r2SCAN with HSE06's shift gives (TiO2)0.734(Nb2O5)0.266 glass (remark: a learned potential made the glass) a computed Tauc gap of 4.093 eV and a refractive index at 633 nm of 2.313.

r2SCAN with HSE06's shift predicts that Ge18S82 glass (at.%) (remark: a learned potential made the glass; this method failed a lab check: Tauc gap, between like materials) has a computed Tauc gap of 2.395 eV.

r2SCAN with HSE06's shift gives Si0.56Ca0.27B0.11Al0.06O0.722N0.615 glass (remark: a learned potential made the glass) a computed Tauc gap of 5.120 eV and a refractive index at 633 nm of 1.790.

r2SCAN with HSE06's shift predicts that Ge40Te32Se28 glass (at.%) (remark: a learned potential made the glass; this method failed a lab check: Tauc gap, between like materials) has a computed Tauc gap of 0.532 eV.

r2SCAN with HSE06's shift gives Al0.56Ca0.44O1.029N0.167 glass (remark: a learned potential made the glass) a computed Tauc gap of 4.633 eV and a refractive index at 633 nm of 1.787.

r2SCAN with HSE06's shift predicts that amorphous Hf68Y32 oxide (remark: a learned potential made the glass) has a computed Tauc gap of 5.432 eV and a refractive index at 633 nm of 2.055.

r2SCAN with HSE06's shift predicts that Ge19As10Te71 glass (at.%) (remark: a learned potential made the glass; this method failed a lab check: Tauc gap, between like materials) has a computed Tauc gap of 0.640 eV.

r2SCAN with HSE06's shift gives amorphous Ge24Ga19Te57 (remark: a learned potential made the glass; this method failed a lab check: Tauc gap, between like materials) a computed Tauc gap of 0.681 eV.

r2SCAN with HSE06's shift gives Si0.64Al0.21B0.15O0.781N0.693 glass (remark: a learned potential made the glass) a computed Tauc gap of 5.092 eV and a refractive index at 633 nm of 1.744.

r2SCAN with HSE06's shift gives Si0.5B0.34Zr0.16O1.696N0.089 glass (remark: a learned potential made the glass) a computed Tauc gap of 5.528 eV and a refractive index at 633 nm of 1.616.

r2SCAN with HSE06's shift gives (Al2O3)0.59(Nb2O5)0.41 glass (remark: a learned potential made the glass) a computed Tauc gap of 4.345 eV and a refractive index at 633 nm of 1.940.

r2SCAN with HSE06's shift gives (TiO2)0.47(SiO2)0.27(HfO2)0.26 glass (remark: a learned potential made the glass) a computed Tauc gap of 4.363 eV and a refractive index at 633 nm of 1.994.

r2SCAN with HSE06's shift gives amorphous Si69B31 oxynitride with 34% N (remark: a learned potential made the glass) a computed Tauc gap of 5.824 eV and a refractive index at 633 nm of 1.601.

r2SCAN with HSE06's shift gives Hf0.54Mg0.31Al0.15O0.893N0.481 glass (remark: a learned potential made the glass) a computed Tauc gap of 3.627 eV and a refractive index at 633 nm of 2.166.

r2SCAN with HSE06's shift predicts that (Ta2O5)0.089(ZrO2)0.168(La2O3)0.028(TeO2)0.715 glass (remark: a learned potential made the glass) has a computed Tauc gap of 3.690 eV and a refractive index at 633 nm of 2.148.

r2SCAN with HSE06's shift predicts that (SiO2)0.85(SrO)0.15 glass (remark: a learned potential made the glass) has a computed Tauc gap of 6.894 eV and a refractive index at 633 nm of 1.528.

r2SCAN with HSE06's shift gives (In2O3)0.527(ZnO)0.321(WO3)0.153 glass (remark: a learned potential made the glass) a computed Tauc gap of 2.604 eV and a refractive index at 633 nm of 2.106.

r2SCAN with HSE06's shift predicts that (Al2O3)0.205(GeO2)0.373(SiO2)0.361(SrO)0.06 glass (remark: a learned potential made the glass) has a computed Tauc gap of 5.054 eV and a refractive index at 633 nm of 1.610.

r2SCAN with HSE06's shift predicts that amorphous Hf64La36 oxynitride with 28% N (remark: a learned potential made the glass) has a computed Tauc gap of 3.714 eV and a refractive index at 633 nm of 2.266.

r2SCAN with HSE06's shift gives (SiO2)0.889(P2O5)0.111 glass (remark: a learned potential made the glass) a computed Tauc gap of 7.838 eV and a refractive index at 633 nm of 1.473.

r2SCAN with HSE06's shift predicts that (SiO2)0.622(MgO)0.218(TiO2)0.124(B2O3)0.036 glass (remark: a learned potential made the glass) has a computed Tauc gap of 4.700 eV and a refractive index at 633 nm of 1.615.

r2SCAN with HSE06's shift predicts that (ZrO2)0.678(Ta2O5)0.13(GeO2)0.192 glass (remark: a learned potential made the glass) has a computed Tauc gap of 4.973 eV and a refractive index at 633 nm of 2.100.

r2SCAN with HSE06's shift gives Ge37Te17Se46 glass (at.%) (remark: a learned potential made the glass; this method failed a lab check: Tauc gap, between like materials) a computed Tauc gap of 0.937 eV.

r2SCAN with HSE06's shift gives amorphous Al51Si29B20 oxynitride with 11% N (remark: a learned potential made the glass) a computed Tauc gap of 5.961 eV and a refractive index at 633 nm of 1.621.